First-principles data

SnSi₅ (Imm2) (at 1.5 GPa) was studied in DFT-PBE (remark: doubtful: the gap is so narrow that the bands may be inverted), where its electron effective mass equals 0.27 m₀. Pb2ZrSnO6 (P4mm) was studied in DFT-PBEsol, where its electron effective mass equals 0.37 m₀. Within DFT-PBEsol, Li4TeSeO8 (Amm2) (+3% biaxial strain in the (001) plane, other dimensions held) is found to have an electron effective mass of 0.71 m₀. Within DFT-PBE, Li₂NbAsO₆ (R3) is found to have an electron effective mass of 1.08 m₀.